Calculated properties

Compound	Space group	System	Theory	Closest ruthenium–oxygen distance, charge state -2 [Å]	off-centre displacement of the Ru atom at charge -2 [Å]	Closest ruthenium–oxygen distance, charge state -3 [Å]	off-centre displacement of the Ru atom at charge -3 [Å]	Closest ruthenium–oxygen distance, charge state -4 [Å]	off-centre displacement of the Ru atom at charge -4 [Å]
HfSiO₄	No. 141	Ru_Si center	DFT-HSE06	1.91	0.34	1.97	0.93	1.97	0.78